Computed values

La₄SbAs₂P (space group P2/m, monoclinic) by r2SCAN+rVV10 -> states at the Fermi level per eV per atom of its element (P 3p) 0.023
Na3ErBr6 (space group C2) by r2SCAN+rVV10 -> nearest neighbours (Er–Br) 2.77 Å, nearest neighbours (Na–Br) 2.91 Å
AsS5Cl (space group P1) by r2SCAN+rVV10 -> hole mass (at 4° from c) 0.67 m_e, hole mass (at 14° from [1−10]) 1.6 m_e, hole mass (at 15° from [110]) 7.2 m_e
Rb2Si4O9 (space group P63/m) by HSE -> computed band gap 6.7 eV
CoPtNpO₆ (space group P3̄1c, trigonal) by r2SCAN+U -> magnetisation 0.44 T
MgTi₂(PO₄)₃ (space group R3̄c, rhombohedral) by r2SCAN+U shifted to the HSE06 gap -> refractive index at long wavelengths 2.78, electronic permittivity 7.72, refractive index at 589 nm 1.72, birefringence at long wavelengths 2.159, birefringence at 589 nm 0.375, onset of direct absorption at 1 per μm 0.47 eV
Y₂Co₃Ru (space group P6₃/mmc, hexagonal) by r²SCAN -> states at the Fermi level 0.60 per eV per atom
MnSbSe (space group P2₁/c, monoclinic) by r²SCAN -> mean Bader charge (Mn) 0.93 e, mean Bader charge (Sb) -0.07 e, mean Bader charge (Se) -0.86 e